Relaxed structures from a DFT study of AlH3(N(CH3)3) adsorbed on Al-terminated γ-TiAl(110) precovered with 3.7 CH3CH(CH3)O per nm²

They can include metastable forms and reference structures, such as a clean host or a free molecule. Learned potentials proposed many of the starting structures, and made any amorphous part.

A slab (Al49C18H47NO5Ti36), relaxed in rev-vdW-DF2 with the first 48 atoms held:
156
Lattice="12.1905 0 0 -4.0635 11.2331 0 0 0 32.5" pbc="T T F"
Al 0 1.404 6
Al 4.064 1.404 6
Al 8.127 1.404 6
Al 0 4.212 6
Al 4.064 4.212 6
Al 8.127 4.212 6
Al 0 7.021 6
Al 4.064 7.021 6
Al 8.127 7.021 6
Al 0 9.829 6
Al 4.064 9.829 6
Al 8.127 9.829 6
Ti 2.032 0 7.404
Ti 6.095 0 7.404
Ti 10.159 0 7.404
Ti 2.032 2.808 7.404
Ti 6.095 2.808 7.404
Ti 10.159 2.808 7.404
Ti -2.032 5.617 7.404
Ti 2.032 5.617 7.404
Ti 6.095 5.617 7.404
Ti -2.032 8.425 7.404
Ti 2.032 8.425 7.404
Ti 6.095 8.425 7.404
Al 0 1.404 8.808
Al 4.064 1.404 8.808
Al 8.127 1.404 8.808
Al 0 4.212 8.808
Al 4.064 4.212 8.808
Al 8.127 4.212 8.808
Al 0 7.021 8.808
Al 4.064 7.021 8.808
Al 8.127 7.021 8.808
Al 0 9.829 8.808
Al 4.064 9.829 8.808
Al 8.127 9.829 8.808
Ti 2.032 0 10.212
Ti 6.095 0 10.212
Ti 10.159 0 10.212
Ti 2.032 2.808 10.212
Ti 6.095 2.808 10.212
Ti 10.159 2.808 10.212
Ti -2.032 5.617 10.212
Ti 2.032 5.617 10.212
Ti 6.095 5.617 10.212
Ti -2.032 8.425 10.212
Ti 2.032 8.425 10.212
Ti 6.095 8.425 10.212
Al 4.017 1.415 11.577
Al 0.007 4.183 11.6
Al 4.057 4.244 11.571
Al -0.005 7.005 11.581
Al 8.129 7.007 11.614
Al 4.086 7.089 11.623
Al -0.032 9.802 11.59
Al 0.029 1.397 11.659
Al 8.133 1.39 11.717
Al 8.13 4.151 11.657
Al 8.151 9.832 11.651
Al 4.071 9.879 11.68
Ti 10.198 5.498 12.938
Ti 6.093 5.63 12.897
Ti 2.057 5.678 12.851
Ti 5.861 0.003 12.958
Ti 5.902 2.814 13.035
Ti 2.04 2.864 12.976
Ti -1.995 8.332 12.959
Ti 1.976 8.463 13.043
Ti 6.144 8.515 13.123
Ti -1.983 11.21 13.07
Ti 10.339 0.072 13.235
Ti 10.294 2.713 13.251
Al 7.789 1.438 14.384
Al 8.065 4.133 14.405
Al 0.215 4.306 14.443
Al 3.976 4.259 14.372
Al -0.048 7.013 14.385
Al 8.136 6.989 14.366
Al 4.042 7.085 14.403
Al 8.349 9.729 14.387
Al 4.001 9.853 14.384
Al 4.035 1.468 14.468
Al -0.012 9.766 14.47
Al 0.519 1.504 14.662
O 10.868 1.338 14.98
O 4.102 5.633 15.702
O 8.172 5.602 15.688
O 3.674 11.226 15.681
O 0.143 5.732 15.804
Al 2.367 0.069 15.956
H 3.58 1.303 16.203
H -0.506 9.993 16.195
H 1.112 1.277 16.305
H 9.268 1.493 16.25
C 10.351 1.345 16.354
H 6.032 5.487 16.438
H 1.748 11.133 16.431
H 6.081 10.419 16.471
H 10.663 3.461 16.622
H 1.996 6.272 16.561
H 9.988 5.431 16.669
C 5.008 5.526 16.844
H 9.315 7.774 16.847
C 2.781 11.136 16.831
H 4.84 3.363 16.936
C 8.934 5.645 16.927
H 2.843 8.973 16.906
C 10.606 0.011 17.033
C 0.996 6.009 16.951
C 10.895 2.519 17.139
H 5.115 7.668 17.143
H 0.315 8.072 17.089
H 7.622 11.042 17.095
H 6.831 2.044 17.153
H 1.496 3.923 17.248
H -0.21 2.449 17.261
H 8.331 3.618 17.413
C 8.837 7.039 17.514
C 4.709 4.237 17.596
C 3.047 9.833 17.563
C 7.041 1.122 17.716
C 4.859 6.762 17.715
C 0.421 7.182 17.73
H 7.782 7.329 17.651
C 1.099 4.774 17.824
C 8.4 4.603 17.894
H 4.094 9.781 17.899
H 3.678 4.235 17.972
H 10.195 0.031 18.056
H 8.069 1.168 18.109
H 10.431 2.535 18.138
H -0.568 6.917 18.136
H 3.828 6.862 18.089
H 0.11 4.505 18.226
H -1.662 9.075 18.227
H 0.277 10.459 18.178
N -1.704 11.171 18.246
H 7.401 4.884 18.255
H 4.176 0.993 18.363
H 2.399 9.749 18.45
H -3.297 9.782 18.36
H 1.995 2 18.499
H 5.391 4.124 18.453
H 9.337 7.071 18.495
H 6.358 1.087 18.578
H 5.536 6.7 18.583
H 1.085 7.441 18.572
C 3.769 0.022 18.669
H 0.553 0.961 18.656
H 1.771 4.968 18.675
C -2.253 9.877 18.683
H 9.069 4.516 18.765
C 1.62 1.042 18.883
H -2.205 9.781 19.785
H -0.218 11.147 19.768
H 1.759 1.009 19.981

A slab (Al49C18H47NO5Ti36), relaxed in rev-vdW-DF2 with the first 48 atoms held:
156
Lattice="12.1905 0 0 -4.0635 11.2331 0 0 0 32.5" pbc="T T F"
Al 0 1.404 6
Al 4.064 1.404 6
Al 8.127 1.404 6
Al 0 4.212 6
Al 4.064 4.212 6
Al 8.127 4.212 6
Al 0 7.021 6
Al 4.064 7.021 6
Al 8.127 7.021 6
Al 0 9.829 6
Al 4.064 9.829 6
Al 8.127 9.829 6
Ti 2.032 0 7.404
Ti 6.095 0 7.404
Ti 10.159 0 7.404
Ti 2.032 2.808 7.404
Ti 6.095 2.808 7.404
Ti 10.159 2.808 7.404
Ti -2.032 5.617 7.404
Ti 2.032 5.617 7.404
Ti 6.095 5.617 7.404
Ti -2.032 8.425 7.404
Ti 2.032 8.425 7.404
Ti 6.095 8.425 7.404
Al 0 1.404 8.808
Al 4.064 1.404 8.808
Al 8.127 1.404 8.808
Al 0 4.212 8.808
Al 4.064 4.212 8.808
Al 8.127 4.212 8.808
Al 0 7.021 8.808
Al 4.064 7.021 8.808
Al 8.127 7.021 8.808
Al 0 9.829 8.808
Al 4.064 9.829 8.808
Al 8.127 9.829 8.808
Ti 2.032 0 10.212
Ti 6.095 0 10.212
Ti 10.159 0 10.212
Ti 2.032 2.808 10.212
Ti 6.095 2.808 10.212
Ti 10.159 2.808 10.212
Ti -2.032 5.617 10.212
Ti 2.032 5.617 10.212
Ti 6.095 5.617 10.212
Ti -2.032 8.425 10.212
Ti 2.032 8.425 10.212
Ti 6.095 8.425 10.212
Al 0.007 1.381 11.562
Al 4.055 1.431 11.602
Al 8.118 1.448 11.642
Al 0.03 4.207 11.578
Al 0.029 7.053 11.611
Al 0.005 9.841 11.591
Al 4.062 9.835 11.615
Al 8.107 9.774 11.604
Al 4.047 4.227 11.664
Al 8.12 4.211 11.695
Al 4.051 7.018 11.652
Al 8.118 6.979 11.653
Ti 6.058 0.098 12.945
Ti -1.859 5.607 12.921
Ti -2.066 11.194 12.857
Ti 6.105 11.217 12.889
Ti 2.004 2.779 12.985
Ti 10.32 2.779 13.012
Ti -2.039 8.415 13.026
Ti 2.014 8.512 13
Ti 1.992 5.647 13.105
Ti 6.102 8.351 13.098
Ti 5.999 2.873 13.228
Ti 5.999 5.547 13.193
H 1.738 4.186 14.233
Al 3.962 7.121 14.345
Al 3.864 1.316 14.427
Al 0.055 1.36 14.365
Al 8.203 1.476 14.394
Al 8.468 4.182 14.369
Al 8.186 6.99 14.372
Al -0.063 7.077 14.37
Al 0.013 9.832 14.381
Al 8.142 9.794 14.41
Al 4.076 9.859 14.37
Al -0.202 4.148 14.532
Al 3.728 4.106 14.569
O 5.513 4.275 14.987
O 8.144 0.036 15.692
O 12.161 0.004 15.726
O 8.502 5.624 15.691
Al 1.78 5.505 15.83
O -0.14 11.127 15.802
H 0.521 4.257 16.147
H 2.981 4.277 16.18
H 7.041 4.088 16.334
C 5.957 4.252 16.384
H -1.778 5.755 16.436
H 10.249 0.147 16.503
H 6.146 6.414 16.502
H 5.562 2.144 16.635
H -1.995 10.625 16.576
H 6.33 0.151 16.685
C 9.381 5.729 16.842
C 7.399 0.014 16.938
C 11.283 0.11 16.885
H 9.292 7.891 16.918
H 3.191 9.105 16.896
H -0.755 2.273 16.979
H -0.35 8.799 17.047
C -0.986 10.865 16.954
C 5.348 3.094 17.144
C 5.677 5.587 17.05
H 4.592 5.775 17.071
H 4.262 3.202 17.231
H 9.439 3.588 17.174
H 7.115 9.203 17.197
H 2.621 1.722 17.279
H 7.861 2.095 17.326
C 11.596 1.399 17.631
C 9.097 7.028 17.575
C 3.533 9.892 17.583
C 9.217 4.509 17.734
H -0.257 6.716 17.733
C -0.424 9.674 17.715
C 3.01 0.859 17.842
C 7.878 1.131 17.848
H 1.799 7.91 17.844
H 4.597 9.716 17.803
C 7.392 10.111 17.757
H 8.048 7.068 17.905
H 0.449 1.408 17.971
N 1.642 5.826 17.969
H 8.196 4.444 18.139
H -0.273 4.963 18.078
H 6.047 5.572 18.089
H 3.354 7.071 18.096
H 0.58 9.911 18.102
H 8.436 10.009 18.094
H 8.904 0.939 18.189
H 4.008 1.105 18.234
H 5.776 3.062 18.159
C 0.209 5.916 18.319
H 1.776 3.753 18.363
C 2.293 7.087 18.369
H 10.944 1.505 18.513
H 3.31 4.651 18.547
H -2.453 7.12 18.466
H 2.963 9.827 18.524
H 9.904 4.561 18.592
H -1.077 9.411 18.563
H 6.748 10.178 18.649
H 2.344 0.667 18.699
H 7.227 1.204 18.734
C 2.229 4.689 18.714
H 0.097 6.134 19.397
H 2.198 7.241 19.46
H 2.03 4.815 19.794

A slab (Al49C18H47NO5Ti36), relaxed in rev-vdW-DF2 with the first 48 atoms held:
156
Lattice="12.1905 0 0 -4.0635 11.2331 0 0 0 32.5" pbc="T T F"
Al 0 1.404 6
Al 4.064 1.404 6
Al 8.127 1.404 6
Al 0 4.212 6
Al 4.064 4.212 6
Al 8.127 4.212 6
Al 0 7.021 6
Al 4.064 7.021 6
Al 8.127 7.021 6
Al 0 9.829 6
Al 4.064 9.829 6
Al 8.127 9.829 6
Ti 2.032 0 7.404
Ti 6.095 0 7.404
Ti 10.159 0 7.404
Ti 2.032 2.808 7.404
Ti 6.095 2.808 7.404
Ti 10.159 2.808 7.404
Ti -2.032 5.617 7.404
Ti 2.032 5.617 7.404
Ti 6.095 5.617 7.404
Ti -2.032 8.425 7.404
Ti 2.032 8.425 7.404
Ti 6.095 8.425 7.404
Al 0 1.404 8.808
Al 4.064 1.404 8.808
Al 8.127 1.404 8.808
Al 0 4.212 8.808
Al 4.064 4.212 8.808
Al 8.127 4.212 8.808
Al 0 7.021 8.808
Al 4.064 7.021 8.808
Al 8.127 7.021 8.808
Al 0 9.829 8.808
Al 4.064 9.829 8.808
Al 8.127 9.829 8.808
Ti 2.032 0 10.212
Ti 6.095 0 10.212
Ti 10.159 0 10.212
Ti 2.032 2.808 10.212
Ti 6.095 2.808 10.212
Ti 10.159 2.808 10.212
Ti -2.032 5.617 10.212
Ti 2.032 5.617 10.212
Ti 6.095 5.617 10.212
Ti -2.032 8.425 10.212
Ti 2.032 8.425 10.212
Ti 6.095 8.425 10.212
Al 4.019 1.412 11.577
Al 0.005 4.18 11.598
Al 4.056 4.242 11.57
Al -0.003 7.008 11.581
Al 8.128 7.007 11.613
Al 4.083 7.089 11.622
Al -0.029 9.8 11.592
Al 0.028 1.396 11.66
Al 8.131 1.391 11.717
Al 8.129 4.156 11.654
Al 8.15 9.831 11.652
Al 4.071 9.88 11.68
Ti -1.993 5.507 12.936
Ti 6.081 5.631 12.891
Ti 2.051 5.676 12.86
Ti 5.864 0.003 12.96
Ti 5.906 2.813 13.035
Ti 2.046 2.857 12.973
Ti -1.989 8.333 12.965
Ti 1.991 8.468 13.047
Ti 6.128 8.519 13.119
Ti -1.98 11.205 13.069
Ti 10.342 0.074 13.239
Ti 10.278 2.71 13.241
Al 7.79 1.439 14.388
Al 8.057 4.142 14.397
Al 0.219 4.284 14.421
Al 3.975 4.26 14.376
Al -0.012 7.016 14.395
Al 8.126 7 14.351
Al 4.039 7.076 14.418
Al 8.341 9.729 14.387
Al 4.005 9.859 14.392
Al 4.036 1.465 14.471
Al -0.004 9.767 14.474
Al 0.522 1.497 14.655
O 10.871 1.36 14.981
O 7.768 0.003 15.696
O 4.108 5.625 15.722
O 8.109 5.625 15.682
O 0.084 5.68 15.767
Al 2.367 0.056 15.954
H 3.579 1.293 16.208
H -0.512 9.983 16.199
H 1.112 1.268 16.299
H 9.287 1.54 16.267
C 10.372 1.396 16.361
H 6.055 5.464 16.403
H 6.109 10.475 16.517
H 1.787 11.094 16.46
H 10.649 3.514 16.578
H 9.948 5.421 16.568
C 5.047 5.507 16.842
H 9.334 7.79 16.786
H 4.808 3.349 16.925
C 8.92 5.663 16.884
H 3.006 8.988 16.947
C 2.822 11.139 16.852
C 10.637 0.076 17.061
H 6.808 2.051 17.137
C 10.916 2.593 17.115
H 5.2 7.647 17.139
H 7.654 11.114 17.117
H -0.184 2.551 17.221
H 1.429 3.932 17.244
H 2.36 5.434 17.156
C 0.25 5.754 17.203
H 1.261 7.663 17.216
H -0.508 7.787 17.256
H 8.297 3.651 17.414
C 8.893 7.057 17.48
C 4.785 4.215 17.607
C 1.477 4.969 17.61
C 0.349 7.208 17.63
C 3.136 9.86 17.607
C 7.049 1.146 17.715
H -0.648 5.302 17.666
C 4.938 6.746 17.717
H 7.857 7.367 17.697
C 8.416 4.637 17.884
H 4.172 9.866 17.977
H 10.234 0.113 18.088
H 8.077 1.228 18.099
H 10.468 2.622 18.121
H 3.816 4.228 18.122
H 3.918 6.866 18.115
H 0.224 10.332 18.211
H 4.25 0.879 18.323
H 7.447 4.946 18.298
N -1.701 11.19 18.263
H 2.153 2.05 18.425
H 5.567 4.063 18.366
H 9.465 7.067 18.422
H -1.8 9.099 18.362
H -3.386 9.914 18.428
H 2.461 9.743 18.469
H 0.64 1.126 18.639
H 6.374 1.105 18.582
H 5.631 6.671 18.57
H 9.129 4.539 18.718
H 1.585 4.957 18.708
H 0.38 7.286 18.73
C -0.285 11.186 18.672
C -2.341 9.962 18.761
C 1.713 1.14 18.855
H -0.206 11.121 19.775
H -2.312 9.925 19.867
H 1.861 1.145 19.952

A slab (Al49C18H47NO5Ti36), relaxed in rev-vdW-DF2 with the first 48 atoms held:
156
Lattice="12.1905 0 0 -4.0635 11.2331 0 0 0 32.5" pbc="T T F"
Al 0 1.404 6
Al 4.064 1.404 6
Al 8.127 1.404 6
Al 0 4.212 6
Al 4.064 4.212 6
Al 8.127 4.212 6
Al 0 7.021 6
Al 4.064 7.021 6
Al 8.127 7.021 6
Al 0 9.829 6
Al 4.064 9.829 6
Al 8.127 9.829 6
Ti 2.032 0 7.404
Ti 6.095 0 7.404
Ti 10.159 0 7.404
Ti 2.032 2.808 7.404
Ti 6.095 2.808 7.404
Ti 10.159 2.808 7.404
Ti -2.032 5.617 7.404
Ti 2.032 5.617 7.404
Ti 6.095 5.617 7.404
Ti -2.032 8.425 7.404
Ti 2.032 8.425 7.404
Ti 6.095 8.425 7.404
Al 0 1.404 8.808
Al 4.064 1.404 8.808
Al 8.127 1.404 8.808
Al 0 4.212 8.808
Al 4.064 4.212 8.808
Al 8.127 4.212 8.808
Al 0 7.021 8.808
Al 4.064 7.021 8.808
Al 8.127 7.021 8.808
Al 0 9.829 8.808
Al 4.064 9.829 8.808
Al 8.127 9.829 8.808
Ti 2.032 0 10.212
Ti 6.095 0 10.212
Ti 10.159 0 10.212
Ti 2.032 2.808 10.212
Ti 6.095 2.808 10.212
Ti 10.159 2.808 10.212
Ti -2.032 5.617 10.212
Ti 2.032 5.617 10.212
Ti 6.095 5.617 10.212
Ti -2.032 8.425 10.212
Ti 2.032 8.425 10.212
Ti 6.095 8.425 10.212
Al 0 1.413 11.621
Al 4.054 1.411 11.63
Al 8.132 1.411 11.63
Al 0.003 4.204 11.607
Al 4.064 4.199 11.618
Al 8.129 4.197 11.617
Al 0 7.034 11.615
Al 4.065 7.035 11.617
Al 8.132 7.028 11.607
Al -0.009 9.825 11.629
Al 4.068 9.823 11.629
Al 8.128 9.819 11.622
Ti 6.084 0.004 12.924
Ti -2.02 5.619 12.91
Ti 2.039 5.61 12.911
Ti 6.111 5.62 12.914
Ti 1.984 -0.001 12.977
Ti 2.035 2.808 13.05
Ti 10.151 2.812 13.046
Ti 6.095 8.417 13.044
Ti 6.128 11.232 12.985
Ti 6.092 2.816 13.064
Ti -2.017 8.426 13.053
Ti 2.013 8.42 13.056
Al -0.006 1.398 14.361
Al 4.105 1.416 14.437
Al 8.106 1.439 14.422
Al -0.031 4.183 14.405
Al 4.045 4.205 14.426
Al 8.119 4.22 14.425
Al -0.012 7.02 14.436
Al 4.035 7.028 14.404
Al 8.111 7.047 14.41
Al 0.054 9.824 14.44
Al 4.035 9.787 14.4
Al 8.12 9.831 14.363
O 4.043 11.212 15.643
O 3.894 0.005 15.736
O 0.111 5.573 15.717
O 4.176 5.638 15.722
O 8.246 5.649 15.722
H -2.141 11.122 16.37
H 2.005 5.334 16.524
H 6.095 5.592 16.508
H -2.048 5.705 16.559
C -1.137 11.2 16.834
C 0.975 5.477 16.895
C 5.061 5.673 16.883
C 9.097 5.68 16.911
H 2.825 2.125 16.978
H 5.211 7.84 16.95
H 0.589 3.347 17.116
H 9.14 3.524 17.13
H 1.238 7.627 17.08
H 8.954 7.842 17.087
H -0.986 9.056 17.066
C 3.985 11.138 17.099
H 6.019 0.633 17.151
H 4.911 3.54 17.232
H 7.255 1.907 17.343
H 3.672 10.106 17.345
H 6.1 10.67 17.276
H 9.787 1.173 17.364
C 6.991 0.869 17.607
C 3.007 1.256 17.63
C 4.887 7.006 17.595
C 9.438 0.171 17.661
C 0.555 4.269 17.719
C 8.857 4.414 17.716
C 0.893 6.77 17.683
C 8.8 6.942 17.706
C -0.869 9.966 17.675
C 4.752 4.484 17.777
H 3.833 7.17 17.874
H 7.796 4.326 17.998
H -0.14 6.965 18.012
H 3.991 1.367 18.11
H -0.468 4.395 18.105
H 3.709 4.511 18.13
H 7.761 6.944 18.069
H 0.151 9.983 18.089
H 2.234 1.257 18.416
H 5.504 7.023 18.508
H -1.588 9.91 18.509
H 1.236 4.139 18.575
H 9.46 4.422 18.637
H 1.528 6.716 18.581
H 9.475 7.009 18.575
H 6.902 0.798 18.702
H 5.418 4.482 18.656
H 9.42 0.121 18.762
H 2.292 9.25 19.363
H 4.919 8.96 19.841
H 3.559 6.986 20.245
C 5.045 9.085 20.924
Al 2.188 9.592 20.931
H 5.158 10.152 21.149
C 3.673 7.124 21.327
H 5.946 8.54 21.254
H 2.579 11.094 21.364
N 3.842 8.568 21.619
H 4.552 6.555 21.678
H 2.772 6.758 21.834
H 1.023 8.861 21.77
C 3.98 8.771 23.079
H 4.087 9.844 23.284
H 4.865 8.233 23.46
H 3.079 8.399 23.581

A slab (Al49C18H47NO5Ti36), relaxed in rev-vdW-DF2 with the first 48 atoms held:
156
Lattice="12.1905 0 0 -4.0635 11.2331 0 0 0 32.5" pbc="T T F"
Al 0 1.404 6
Al 4.064 1.404 6
Al 8.127 1.404 6
Al 0 4.212 6
Al 4.064 4.212 6
Al 8.127 4.212 6
Al 0 7.021 6
Al 4.064 7.021 6
Al 8.127 7.021 6
Al 0 9.829 6
Al 4.064 9.829 6
Al 8.127 9.829 6
Ti 2.032 0 7.404
Ti 6.095 0 7.404
Ti 10.159 0 7.404
Ti 2.032 2.808 7.404
Ti 6.095 2.808 7.404
Ti 10.159 2.808 7.404
Ti -2.032 5.617 7.404
Ti 2.032 5.617 7.404
Ti 6.095 5.617 7.404
Ti -2.032 8.425 7.404
Ti 2.032 8.425 7.404
Ti 6.095 8.425 7.404
Al 0 1.404 8.808
Al 4.064 1.404 8.808
Al 8.127 1.404 8.808
Al 0 4.212 8.808
Al 4.064 4.212 8.808
Al 8.127 4.212 8.808
Al 0 7.021 8.808
Al 4.064 7.021 8.808
Al 8.127 7.021 8.808
Al 0 9.829 8.808
Al 4.064 9.829 8.808
Al 8.127 9.829 8.808
Ti 2.032 0 10.212
Ti 6.095 0 10.212
Ti 10.159 0 10.212
Ti 2.032 2.808 10.212
Ti 6.095 2.808 10.212
Ti 10.159 2.808 10.212
Ti -2.032 5.617 10.212
Ti 2.032 5.617 10.212
Ti 6.095 5.617 10.212
Ti -2.032 8.425 10.212
Ti 2.032 8.425 10.212
Ti 6.095 8.425 10.212
Al 0 1.414 11.621
Al 4.054 1.411 11.63
Al 8.132 1.411 11.629
Al 0.003 4.205 11.606
Al 4.065 4.199 11.618
Al 8.129 4.197 11.616
Al 0 7.034 11.614
Al 4.065 7.035 11.616
Al 8.132 7.029 11.606
Al -0.01 9.825 11.629
Al 4.068 9.823 11.628
Al 8.128 9.819 11.621
Ti 6.084 0.004 12.924
Ti -2.021 5.619 12.908
Ti 2.04 5.61 12.91
Ti 6.111 5.621 12.912
Ti 1.983 0 12.976
Ti 2.036 2.809 13.05
Ti 10.149 2.812 13.045
Ti 6.096 8.418 13.042
Ti 6.128 11.232 12.983
Ti 6.092 2.816 13.064
Ti -2.018 8.427 13.052
Ti 2.012 8.421 13.055
Al -0.008 1.399 14.36
Al 4.106 1.417 14.436
Al 8.107 1.44 14.422
Al -0.032 4.181 14.401
Al 4.046 4.207 14.427
Al 8.118 4.22 14.424
Al -0.013 7.021 14.432
Al 4.034 7.03 14.401
Al 8.111 7.048 14.409
Al 0.053 9.824 14.439
Al 4.036 9.787 14.396
Al 8.12 9.832 14.361
O 4.046 11.211 15.64
O 3.891 0.007 15.733
O 0.108 5.572 15.712
O 4.178 5.643 15.721
O 8.245 5.649 15.721
H -2.148 11.139 16.36
H 2.002 5.335 16.517
H 6.094 5.594 16.512
H -2.049 5.709 16.557
C -1.145 11.206 16.828
C 0.973 5.478 16.888
C 5.059 5.688 16.884
C 9.097 5.68 16.909
H 5.235 7.853 16.923
H 2.836 2.131 16.983
H -1.018 9.058 17.049
H 6.02 0.653 17.14
H 0.589 3.347 17.113
H 9.151 3.524 17.124
H 1.234 7.627 17.069
H 8.941 7.84 17.09
C 3.975 11.126 17.095
H 7.274 1.906 17.349
H 4.892 3.561 17.259
H 3.643 10.098 17.329
H 6.081 10.627 17.274
H 9.791 1.133 17.4
C 6.993 0.87 17.603
C 3.009 1.256 17.631
C 4.893 7.032 17.576
C 9.427 0.129 17.671
C 0.554 4.271 17.714
C 8.862 4.411 17.71
C 0.89 6.772 17.673
C 8.796 6.939 17.708
C -0.892 9.964 17.662
C 4.741 4.512 17.792
H 3.838 7.214 17.837
H 7.801 4.316 17.99
H -0.144 6.966 18.003
H 3.994 1.357 18.112
H -0.468 4.396 18.101
H 3.697 4.552 18.144
H 7.758 6.933 18.076
H 0.13 9.968 18.073
H 2.236 1.259 18.416
H 5.498 7.058 18.497
H -1.61 9.912 18.496
H 1.237 4.142 18.569
H 9.462 4.42 18.634
H 1.524 6.719 18.571
H 9.474 7.008 18.574
H 6.895 0.792 18.697
H 5.406 4.516 18.671
H 9.402 0.053 18.77
H 2.265 9.277 19.254
H 4.825 8.935 19.929
H 3.451 6.949 20.124
Al 2.009 9.521 20.821
C 4.859 9.014 21.023
C 3.469 7.035 21.217
H 4.946 10.071 21.303
H 5.733 8.458 21.406
H 2.343 10.994 21.384
H 0.781 8.731 21.502
H 4.317 6.45 21.614
H 2.528 6.644 21.625
N 3.605 8.463 21.591
C 3.621 8.595 23.066
H 3.709 9.656 23.331
H 4.469 8.034 23.494
H 2.68 8.202 23.472

A slab (Al49C18H47NO5Ti36), relaxed in rev-vdW-DF2 with the first 48 atoms held:
156
Lattice="12.1905 0 0 -4.0635 11.2331 0 0 0 32.5" pbc="T T F"
Al 0 1.404 6
Al 4.064 1.404 6
Al 8.127 1.404 6
Al 0 4.212 6
Al 4.064 4.212 6
Al 8.127 4.212 6
Al 0 7.021 6
Al 4.064 7.021 6
Al 8.127 7.021 6
Al 0 9.829 6
Al 4.064 9.829 6
Al 8.127 9.829 6
Ti 2.032 0 7.404
Ti 6.095 0 7.404
Ti 10.159 0 7.404
Ti 2.032 2.808 7.404
Ti 6.095 2.808 7.404
Ti 10.159 2.808 7.404
Ti -2.032 5.617 7.404
Ti 2.032 5.617 7.404
Ti 6.095 5.617 7.404
Ti -2.032 8.425 7.404
Ti 2.032 8.425 7.404
Ti 6.095 8.425 7.404
Al 0 1.404 8.808
Al 4.064 1.404 8.808
Al 8.127 1.404 8.808
Al 0 4.212 8.808
Al 4.064 4.212 8.808
Al 8.127 4.212 8.808
Al 0 7.021 8.808
Al 4.064 7.021 8.808
Al 8.127 7.021 8.808
Al 0 9.829 8.808
Al 4.064 9.829 8.808
Al 8.127 9.829 8.808
Ti 2.032 0 10.212
Ti 6.095 0 10.212
Ti 10.159 0 10.212
Ti 2.032 2.808 10.212
Ti 6.095 2.808 10.212
Ti 10.159 2.808 10.212
Ti -2.032 5.617 10.212
Ti 2.032 5.617 10.212
Ti 6.095 5.617 10.212
Ti -2.032 8.425 10.212
Ti 2.032 8.425 10.212
Ti 6.095 8.425 10.212
Al 0 1.413 11.621
Al 4.055 1.412 11.626
Al 8.132 1.411 11.63
Al 0.003 4.204 11.607
Al 4.064 4.199 11.617
Al 8.13 4.197 11.617
Al 0 7.034 11.613
Al 4.065 7.034 11.617
Al 8.132 7.03 11.606
Al -0.008 9.823 11.625
Al 4.068 9.824 11.627
Al 8.128 9.822 11.621
Ti 6.081 0.002 12.927
Ti -2.021 5.621 12.911
Ti 2.04 5.61 12.915
Ti 6.112 5.618 12.912
Ti 1.992 0.001 12.98
Ti 10.187 0 12.992
Ti 6.096 8.418 13.045
Ti 2.036 2.81 13.057
Ti 6.088 2.815 13.066
Ti 10.151 2.813 13.052
Ti -2.02 8.428 13.056
Ti 2.015 8.418 13.057
Al -0.003 1.4 14.362
Al 4.104 1.411 14.441
Al 8.097 1.433 14.436
Al -0.029 4.191 14.417
Al 4.054 4.212 14.435
Al 8.114 4.22 14.433
Al -0.011 7.017 14.437
Al 4.039 7.021 14.416
Al 8.112 7.045 14.418
Al 0.049 9.825 14.439
Al 4.029 9.791 14.401
Al 8.125 9.832 14.363
O 3.895 0.002 15.749
O 0.098 5.585 15.734
O 4.163 5.634 15.741
O 8.224 5.645 15.729
O 4.049 11.204 15.667
H -2.152 11.145 16.35
H 1.978 5.394 16.588
H 6.058 5.664 16.58
H 10.1 5.72 16.609
C -1.154 11.207 16.828
C 0.934 5.498 16.931
C 5.012 5.677 16.929
C 9.047 5.68 16.937
H 2.809 2.13 16.98
H 0.623 3.354 17.121
H 9.115 3.523 17.142
H 1.126 7.65 17.144
H 5.022 7.843 17.064
H 8.879 7.839 17.128
H -1.046 9.059 17.051
C 4.049 11.09 17.118
H 4.978 3.527 17.203
H 6.186 10.734 17.195
H 6.047 0.49 17.259
H 3.798 10.036 17.341
H 9.785 1.205 17.401
H 7.23 1.81 17.454
C 9.503 0.169 17.649
C 2.995 1.259 17.628
C 7.024 0.753 17.688
C 0.528 4.269 17.728
C 8.805 4.404 17.726
C 0.787 6.781 17.731
C 8.712 6.932 17.732
C 4.743 6.973 17.68
C -0.927 9.964 17.666
C 4.743 4.442 17.771
H 3.679 7.056 17.946
H 7.739 4.3 17.98
H -0.263 6.939 18.023
H 3.987 1.37 18.093
H -0.514 4.35 18.072
H 3.687 4.399 18.082
H 7.662 6.923 18.06
H 0.088 9.964 18.096
H 2.232 1.258 18.423
H -1.661 9.917 18.487
H 1.176 4.158 18.612
H 5.337 7.008 18.608
H 9.353 6.997 18.626
H 9.536 0.049 18.744
H 9.383 4.414 18.664
H 5.37 4.454 18.678
H 1.393 6.727 18.65
H 6.982 0.648 18.785
H -0.054 10.163 20.711
H 1.717 10.465 20.653
H 3.581 1.302 20.814
H 5.343 1.656 20.769
C 0.851 10.297 21.318
C 4.481 1.444 21.427
H 1.017 9.394 21.917
H 4.32 2.29 22.107
N 4.723 0.22 22.224
H -2.117 10.95 22.312
H 6.815 0.592 22.439
C 5.927 0.401 23.067
Al -0.978 11.097 23.445
H 5.767 1.249 23.745
H 2.024 10.727 23.664
H -0.491 9.747 24.169
H 3.087 1.221 24.308
